Computed values

Task: estimate the r²SCAN result for In1 Mg2 Nb1 O6 (#146).
Answer: electrons per atom (filled shells, O 2p) 5.1 and band centre from the valence band top (filled shells, O 2p) -1.95 eV

Q: What does r²SCAN give for Co5 Pt1 (#8)?
A: The magnetisation is 1.61 T and the spin polarisation at Fermi level is -63 %.